DFT results

According to RPBE, the neutral point defect v$_\text{S}$ in TaSTe in I$\bar{4}$m2, #119 (24-atom supercell) (remark: doubtful) has a density of states within about 0.4 eV of the Fermi energy of 0.645 states/eV per atom.
At the DFT (PBEsol) level, the point defect Zr$_\text{K}$ in KBi$_2$ in I4$_1$/amd, #141 (biaxial ε$_∥$ = +3.6% on (001), doping level 1/8) shows a density of states within about 0.4 eV of the Fermi energy of 0.502 states/eV per atom.
According to PW91, the neutral point defect v$_\text{Sb}$ (next to 4 Ga) in Ga$_2$AlPSb$_2$ in P3m1, #156 (24-atom supercell) has a density of states within about 0.4 eV of the Fermi energy of 0.162 states/eV per atom.
At the DFT (PBEsol) level, TaNbWVO8 in Pm shows a density of states within about 0.4 eV of the Fermi energy of 0.612 states/eV per atom and a largest single-site spin moment (m$_{max}$) of 0.001 Bohr magnetons.
At the DFT (r2SCAN) level, the neutral point defect v$_\text{Si}$ (next to 4 Si and 4 Zr) in C49 ZrSi$_2$ (54-atom supercell) shows a density of states within about 0.4 eV of the Fermi energy of 0.209 states/eV per atom.
At the DFT (PBE) level, the point defect Nb$_\text{Hf}$ in Hf$_4$Co$_7$Ge$_6$ in Im$\bar{3}$m, #229 (doped with 12.5% niobium) shows a density of states within about 0.4 eV of the Fermi energy of 0.539 states/eV per atom, a spin polarization ratio near the Fermi energy of 6.57 %, a net spin magnetisation per cell of 1.892 Bohr magnetons and a largest single-site spin moment (m$_{max}$) of 0.261 Bohr magnetons.
At the DFT (PBEsol) level, the point defect Ga$_\text{Al}$ (site 4 of 5) in WMoAl$_{10}$ in P312, #149 (site fraction 1/40) shows a density of states within about 0.4 eV of the Fermi energy of 0.193 states/eV per atom.
According to DFT-LDA, TiCoGe in P31m has a density of states within about 0.4 eV of the Fermi energy of 0.792 states/eV per atom and a largest single-site spin moment (m$_{max}$) of 0.001 Bohr magnetons.
At the optB88-vdW level, Ti$_4$Si$_3$Ge in Fmmm, #69 shows a density of states within about 0.4 eV of the Fermi energy of 0.621 states/eV per atom.
At the DFT (PBEsol) level, the point defect W$_\text{V}$ in TiVSi$_4$ in Amm2, #38 (site fraction 1/6) shows a density of states within about 0.4 eV of the Fermi energy of 0.519 states/eV per atom.
According to vdW-DF-cx, diamond-cubic Ge in Fd-3m has a density of states within about 0.4 eV of the Fermi energy of 0.040 states/eV per atom.
According to optB86b-vdW, a neutral Li interstitial in Hf2S2SeTe in P3m1 (24-atom cell) has a density of states within about 0.4 eV of the Fermi energy of 0.297 states/eV per atom.